Simulation summary

1. hexagonal V2MoZrN4 (space group P-6m2, No. 187): WC density of states N(E) averaged over approximately EF ± 0.2 eV 0.616 states/eV per atom